First-principles data

C10H8 (P21/c) was studied in r²SCAN+D3(BJ), where its longest H bond length in the first coordination shell equals 1.084 Å.
Within OFR2, AsSeBr (#156) (remark: doubtful: it includes the strain energy of another functional's geometry) is found to have a ΔHf of -0.37 eV atom⁻¹.
Within GGA-PBEsol, Pd2CoSn (F-43m) is found to have a ΔHf of -0.17 eV atom⁻¹.
Within MACE-MPA-0 (machine-learned potential), ScSbLa2O6 (#146) is found to have a modulus of rigidity (Hill average) of 19.82 GPa, a modulus of elasticity (Hill average) of 55.23 GPa, a second-order elastic constant C11 of 140.4 GPa, a second-order elastic constant C12 of 78.52 GPa, a second-order elastic constant C13 of 57.62 GPa and a second-order elastic constant C33 of 115.0 GPa.
ordered Cd0.25Zn0.75O (#115) (-2.25% biaxial strain in the (001) plane, other dimensions held) was studied in PBE0, where its photon energy at which the absorption coefficient reaches 10 μm⁻¹ equals 2.718 eV, its reflectivity R(λ = 589 nm) equals 12.45 %, its n at 589 nm equals 2.090, its 589 nm extinction coefficient equals 0.000, its n at 193 nm equals 1.842 and its 193 nm extinction coefficient equals 0.371.
Within HSE, YPb3 (#221) (on the lattice of CaPb3) (remark: doubtful) is found to have an electronic density of states near the Fermi level (within about 0.2 eV) of 0.484 states/eV per atom and a mean magnitude of the group velocity on the Fermi surface of 6.736 10⁵ m/s.
SnF3Br (Pmmn) was studied in r²SCAN+D3(BJ), where its ΔHf equals -2.12 eV atom⁻¹.
SrMnPb (#129) was studied in PBEsol+SOC (remark: not the ground state), where its electronic density of states near the Fermi level (within about 0.2 eV) equals 0.836 states/eV per atom, its largest local magnetic moment (spin contribution) equals 3.769 μB and its largest orbital moment magnitude on any atom equals 0.062 μB.
Within MACE-MPA-0 (machine-learned potential), Ba3Bi2O7 (I4/mmm) (+2% biaxial strain in the (001) plane) is found to have an average volume per atom of 18.9 A^3/atom.
Ta2VFe3 (#166) was studied in vdW-DF2, where its magnetic moment per atom equals 0.42 μB per atom.
Ni4P2O9 (#62) was studied in vdW-DF, where its magnetic moment per atom equals 0.52 μB per atom.
Cr6O (#162) was studied in r²SCAN, where its electronic density of states near the Fermi level (within about 0.2 eV) equals 0.962 states/eV per atom.
Rb2CdPbTe4 (#125) was studied in PBEsol+D3(BJ) (remark: doubtful: it includes the strain energy of another functional's geometry), where its ΔE relative to the I-42m configuration equals 2.053 meV per atom.
TaMo3S7Te (P3m1) was studied in rev-vdW-DF2, where its ΔHf equals -0.95 eV atom⁻¹.
Within HSE, BaAl2TiO6 (#146) (R3 order with 67% unlike pairs) is found to have an average volume per atom of 13.4 A^3/atom.
LiCa2AgCl6 (#146) (at 2 GPa) was studied in HSEsol, where its calculated band gap equals 5.21 eV.